First-principles data

[GGA-PBEsol] cluster of 5 Mo atoms on the bare monoclinic ZrO2(-111) surface, lowest-energy structure found, unreacted with the surface (remark: the same calculation in r2SCAN+rVV10 missed its lab check; rests on an intact structure that is metastable against reacting with the surface): cluster binding energy per atom vs. separated adatoms on the surface (positive = bound) = 2.56 eV, E_detach (one atom to an isolated adatom) = 3.02 eV
[r²SCAN] amorphous InGaZnO4, O atom (bonded to 1 In, 1 Ga and 1 Zn; 3.06 Å from the defect) (the higher in coupling of 2 such) at an O vacancy holding one H (charge -1; as H on metal; the missing O was bonded to 2 In and 2 Zn; nearest metals Zn at 1.8 Å, Zn at 2.0 Å, In at 2.1 Å, In at 2.6 Å and Zn at 3.8 Å) (remark: such values missed their lab check; a learned potential made the glass; it may ionize in a larger cell; metals trap two of the electrons, and in HSE06 such forms are almost never as stable as charge +1): C_Q (e²qQ/h) of ¹⁷O = 5.13 MHz, η (EFG) = 0.74